DFT results

Formula  Space group  System  Method  Work function Φ [eV]
SrRhSn  P4/nmm  (100) surface plane, slab thickness = 11.2 Å  WC  3.10
Ti4FeNi  P4/mmm  (110) surface plane, slab thickness = 8.4 Å  HSE06  4.04